Calculated properties

Fe$_2$MnSi(211) surface (space group #131); RPBE (remark: on (211), next to Fe and Mn); dissociative adsorption barrier of gas-phase N$_2$ (RPBE) 0.48 eV; dissociation barrier of adsorbed N$_2$ (RPBE) 0.97 eV; N$_2$ dissociation TS energy (RPBE) 0.48 eV; RPBE energy of N$_2$ fragments coadsorbed on neighboring sites -0.96 eV
Tl$_2$Mn$_2$O$_7$ (space group #227); r2SCAN; magnetic moment per atom 0.55 μB per atom [measured: saturation moment per atom 0.498 μB (pyrochlore)]
Ga9Ge2BiAs6 (space group Imm2), (010) surface; r2SCAN; r2SCAN molecular adsorption energy of H$_2$O -0.77 eV
Be$_{13}$C$_5$N$_2$ (space group #160); HSE06; calculated E$_g$^dir 3.42 eV
MgZn4Te5 (space group P3m1); r²SCAN+rVV10; G-modulus 21 GPa; Young's modulus (Y) 55 GPa
Ni$_6$V$_2$O$_9$(10-2) surface (space group #12); r2SCAN (remark: may be polar); surface energy 1.22 J/m^2
Ho$_3$Er$_2$Se$_6$(131) surface (space group #12); r²SCAN+rVV10; surface energy 0.72 J/m^2
KMo$_5$Se$_2$S$_8$ (space group #2); revTPSS; magnetic moment per atom 0.00 μB per atom
Er2ZnSi3 (space group Fmmm); r2SCAN; Wulff shape elongation 1.06; flatness of the crystal's equilibrium form 1.01; area fraction of the dominant facet family in the Wulff shape 59 %; Wulff-shape surface energy Σγ_hkl A$_{hkl}$/ΣA_hkl 0.99 J/m^2; energy of formation of a 5 nm nanocrystal -0.517 eV/atom; degree of sphericity of the equilibrium crystal habit 0.92
Ga$_{12}$SbAs$_2$P$_9$ (space group #8); the study of doping limits (r²SCAN+rVV10, against HSE06's band edges); Fermi-level limit for hole doping, measured upward from the top of the valence band -1.27 eV; n-type pinning energy below the CBM 0.03 eV
MgGaSbTe (space group #160); r²SCAN+rVV10; ρ 4.60 g cm⁻³; energy relative to the most stable decomposition products 84 meV per atom; cohesive energy E$_c$ 3.07 eV/atom
KHf2N3 (space group I4/mmm); HSE06; calculated E$_g$^dir 2.51 eV; bandgap calculated with spin–orbit coupling (SOC) 2.40 eV